Computed values

With PBE+D3(BJ), we obtain for ordered In₀.₅Ga₀.₅S₀.₂₅Se₀.₇₅ (space group P3m1, #156) a formation enthalpy of -0.52 eV per atom.
Calculations on BaNCTeCl (space group P2₁/m, #11) with DFT-PBEsol (remark: doubtful: it includes the strain energy of another functional's geometry) yield a formation enthalpy of -0.88 eV per atom.
Calculations on rock-salt ScN (space group Fm3̄m, #225) with BLYP yield a formation enthalpy of -1.96 eV per atom. Experiment gives ScN (Fm-3m) a formation enthalpy of -75 kcal/mol (298 K).
With DFT (LDA), we obtain for AsSb3Se3Te3 (space group Cm) (remark: doubtful: it includes the strain energy of another functional's geometry) a formation enthalpy of -0.08 eV per atom.
Calculations on ordered Ta₀.₇₅Nb₀.₂₅NO (space group Cm, #8) with vdW-DF-C09 yield a formation enthalpy of -2.23 eV per atom.
With r2SCAN+rVV10, we obtain for MnPtAgPb (space group F4̄3m, #216) (remark: doubtful: it includes the strain energy of another functional's geometry) a formation enthalpy of -0.11 eV per atom.
Calculations on wurtzite ZnSe (space group P63mc) with r2SCAN+rVV10 yield a formation enthalpy of -0.82 eV per atom. As measured, ZnSe (zincblende, F-43m) has a formation enthalpy of -163.2 kJ/mol, or -0.8457 eV/atom (300 K).
With DFT-PBE, we obtain for KAlSTe (space group Pmm2, #25) a formation enthalpy of -0.88 eV per atom.
Calculations on Ba₂SrCrO₅ (space group I4/mcm, #140) with PBE+U yield a formation enthalpy of -2.75 eV per atom.
Calculations on Cr₃NiO₆ (space group R3, #146) with DFT (LDA) (remark: not the ground state; doubtful: it includes the strain energy of another functional's geometry) yield a formation enthalpy of -1.92 eV per atom.
With PET-OMat-S (machine-learned potential), we obtain for Co₂ZrSi₂ (space group I4/mmm, #139) a formation enthalpy of -0.80 eV per atom.
With MACE-MPA-0 (machine-learned potential), we obtain for LiAlNBr (space group R3m, #160) (remark: doubtful: it includes the strain energy of another functional's geometry) a formation enthalpy of -0.34 eV per atom.
Calculations on Si₄C₃Ge (space group P3m1, #156) with SevenNet-l3i5 (machine-learned potential) (remark: doubtful: it includes the strain energy of another functional's geometry) yield a formation enthalpy of 0.03 eV per atom.
Calculations on CdSnSSe (space group R3m, #160) with optB88-vdW yield a formation enthalpy of -0.57 eV per atom.
Calculations on NbW₂CN₂ (space group P3m1, #156) with DFT-PBE (remark: doubtful: it includes the strain energy of another functional's geometry) yield a formation enthalpy of -0.11 eV per atom.
Calculations on GeGaSbTe₄ (space group I4̄m2, #119) with PET-OMat-S (machine-learned potential) yield a formation enthalpy of -0.03 eV per atom.
Calculations on MnPd2Al (space group I4/mmm) with DFT (LDA) (remark: not the ground state; doubtful: it includes the strain energy of another functional's geometry) yield a formation enthalpy of -0.48 eV per atom.
With DFT-PBE, we obtain for ordered Ta₀.₂₅Nb₀.₇₅Sb (space group Pmm2, #25) a formation enthalpy of -0.11 eV per atom.
Calculations on InAg7Se4 (space group C2/m) with RPBE+D3 (remark: doubtful: it includes the strain energy of another functional's geometry) yield a formation enthalpy of -0.01 eV per atom.
Calculations on CuGaCl₄ (space group P2/m, #10) with PBE+D3(BJ) yield a formation enthalpy of -0.88 eV per atom.
Calculations on a two-dimensional crystal of CoPS₄ with DFT-PBE (remark: doubtful: it includes the strain energy of another functional's geometry) yield a formation enthalpy of -0.27 eV per atom.
Calculations on LiLaPbP2 (space group Pmmm) with PET-OMat-S (machine-learned potential) yield a formation enthalpy of -0.72 eV per atom.
With DFT-PBE, we obtain for BaCaZr2O6 (space group P4/mmm) a formation enthalpy of -3.22 eV per atom.
With PET-OMat-S (machine-learned potential), we obtain for WSnSe₄ (space group P3m1, #156) (remark: doubtful: it includes the strain energy of another functional's geometry) a formation enthalpy of -0.20 eV per atom.
Calculations on Zn₃Ge₃P₄Cl₄ (space group Imm2, #44) with DFT-PBE yield a formation enthalpy of -0.18 eV per atom.
With rSCAN, we obtain for ordered Mg₀.₅Zn₀.₅O (space group P3m1, #156) a formation enthalpy of -2.26 eV per atom.
Calculations on VSnTe4 (space group P2/m) with DFT (r2SCAN) (remark: doubtful: it includes the strain energy of another functional's geometry) yield a formation enthalpy of -0.25 eV per atom.
Calculations on ScAlP₂ (space group R3m, #160) with DFT-PBE yield a formation enthalpy of -0.76 eV per atom.
With DFT (r2SCAN), we obtain for YAuTi₂O₆ (space group Pmn2₁, #31) a formation enthalpy of -2.86 eV per atom.
Calculations on ScInGa₂O₆ (space group R3, #146) with DFT (r2SCAN) (remark: doubtful: it includes the strain energy of another functional's geometry) yield a formation enthalpy of -2.43 eV per atom.
Calculations on GeSn5N8 (space group R-3m) with PET-OMat-S (machine-learned potential) yield a formation enthalpy of 0.16 eV per atom.
Calculations on ZrWSi₂ (space group Pmmm, #47) with DFT-PBE (remark: doubtful: it includes the strain energy of another functional's geometry) yield a formation enthalpy of -0.13 eV per atom.